[optB88-vdW//rev-vdW-DF2] reaction Rh(CH2CHCH2)(CO)2(g) + 2 H2O(g) → Rh(s) + 2 CO2(g) + 3/2 C2H2(g) + 3 H2(g) (remark: this method missed its lab check, putting depositions too far uphill): reaction energy from total electronic energies = 2.95 eV, reaction Gibbs energy at 200 °C with all gaseous species at partial pressures of 1 bar = 0.40 eV, reaction Gibbs energy at 300 °C with all gaseous species at partial pressures of 1 bar = 0.00 eV, reaction Gibbs energy at 400 °C with all gaseous species at partial pressures of 1 bar = -0.41 eV
[RPBE at r²SCAN's lattice] 2H-aluminum nitride, B–H defect pair (B_Al–H_i), charge +1, Cs symmetry, local vibrational mode: the 3rd highest of 3: ν_harm = 971 cm^-1
[r²SCAN+rVV10] a-Si3N4 slab terminated by NH2 (4.3 nm⁻²) and NH (4.3 nm⁻²), reaction HexSH → C6H13S* + H* (by S-H scission, opening one of the surface's Si-N bonds; HexSH = hexanethiol), 1.16 nm² surface unit cell (remark: not checked against measurements; its edge-sharing tetrahedra may be unusually reactive; one patch of a glass that a learned potential made; the slab has a lower form): reaction energy with the products still adsorbed, referenced to the separated reactants = -0.88 eV
[rev-vdW-DF2] SiBr2Cl adsorbed on Si-terminated ZrSi2(021) (axes c < a < b): Bader net charge Q_ads = -0.47 e, adsorption-induced work function shift Δφ for a surface area of 0.92 nm² per adsorbate = -0.05 eV, highest unscaled harmonic adsorbate frequency ω_max = 513 cm^-1
[a collision-limit estimate on CCSD(T)//PBE0-D3(BJ)] the gas-phase reaction VCl3(NCO) → VCl3 + NCO (remark: not checked against measurements; the program warned about an electronic state): maximum possible log10 k∞ at 200 °C, k∞ in s⁻¹ = -18.6, maximum possible log10 k∞ at 300 °C, k∞ in s⁻¹ = -12.1, maximum possible log10 k∞ at 400 °C, k∞ in s⁻¹ = -7.6
[DD-PBE0] an O vacancy holding one H in amorphous In-Ga oxide (In:Ga = 1:1), mean over sites (remark: a learned potential made the glass; not checked against measurements; leaves out levels buried in the valence band, so may be too shallow; some of its traps are shallow in r2SCAN, and may ionise in a larger cell): filled KS defect level referenced to the conduction-band minimum, charge -1 = -1.87 eV
[LDA on r²SCAN+rVV10 geometries] free-standing TiO2 in the rutile structure (P42/mnm, (001) slab, thickness = 10 cation layers), 2×2 supercell, 4 × (NH substituted for O) per 84 Å² cell on each surface (remark: not checked against measurements): surface formation energy (mean of both faces, relative to the crystal and free NH3 and H2O at 0 K) = 2.32 J/m², energy of reaction of the bare film with NH3 to release H2O, per O replaced by NH (exothermic if negative) = 0.958 eV
[G0W0@r²SCAN + r²SCAN relaxation energies] zinc-blende silicon carbide, Mg-on-C substitution (Mg_C) (remark: an unsure finite-size correction; not converged with the cell's size; not checked against measurements): (+4/+3) transition level above the valence band = 0.71 eV